Computed values

amorphous InGaZnO4 (cooled at 270 K/ps), O atom (neighbours Zn at 1.95 Å (which has 4 O), Zn at 1.97 Å (4 O), In at 2.21 Å (4 O), In at 2.49 Å (5 O); 3.15 Å from the defect) at an O vacancy (charge +1; the missing O was bonded to 1 In and 2 Zn; nearest metals Zn at 1.7 Å, In at 1.9 Å, Zn at 2.3 Å, In at 3.3 Å and Zn at 3.3 Å) | LAK on r2SCAN geometries (remark: a learned potential made the glass; it may ionize in a larger cell; this form is never the stable one in HSE06) | integrated s spin density within the atom's PAW sphere 0.009 electrons | α minus β p-electron population in the atom's PAW sphere 0.083 electrons